First-principles data

LDA gives CaAg2GeF8 (Cmmm) a CBM effective mass of 0.57 m0. r2SCAN+D3(BJ) gives Sb2SeTe2 (P-1) (remark: doubtful: the gap is so narrow that the bands may be inverted) a CBM effective mass of 0.12 m0. SCAN+rVV10 gives Mg5SrSeS5 (P1) a CBM effective mass of 0.45 m0. r2SCAN+D3(BJ)-ATM predicts that GaIn3Sr2O8 (R-3m) has a CBM effective mass of 0.30 m0. HLE16 gives Pb2SrF6 (Immm) a CBM effective mass of 0.93 m0. PBEsol gives Hg4RbK3Cs4Te4 (P222) a CBM effective mass of 0.50 m0. PBEsol gives TiZr2HfS4O4 (C2) (remark: doubtful) a CBM effective mass of 0.54 m0. PBEsol predicts that SrLa2SnO6 (R3) has a CBM effective mass of 0.48 m0. SCAN gives Al5PSb4 (Imm2) a CBM effective mass of 0.40 m0. HSE06 gives BaSr3SeTe3 (Amm2) (remark: doubtful) a CBM effective mass of 0.36 m0. HSE12s gives Cu4Ge2SeS5 (P1) a CBM effective mass of 0.21 m0. HSE06 predicts that a sheet of LiCrBr4 (P2/m) (2 layers) has a CBM effective mass of 0.97 m0.